Calculated properties

formula & case & theory & remark & initial-state O 1s core-level binding energy shift relative to the O average in the defect-free film [eV] & O 1s binding energy shift in the initial-state approximation, relative to the same atom without the defect [eV] \\
\hline
amorphous 2:3:1 indium-gallium-zinc oxide & O atom (bonded to 1 In and 2 Ga; to 2 In and 2 Ga without the defect; 2.77 Å from the defect) at interstitial H (charge -1; as a hydroxyl; nearest metals Ga at 2.3 Å, Ga at 2.3 Å, Ga at 2.7 Å, In at 2.8 Å and In at 2.9 Å) & DFT (r2SCAN) & not checked against measurements; a learned potential made the glass; metals trap two of the electrons, and in HSE06 such forms are almost never as stable as charge +1; without the cell's charged background, about 0.2 eV higher per unit of positive charge; with the core hole its sign may differ & 0.47 & 0.00 \\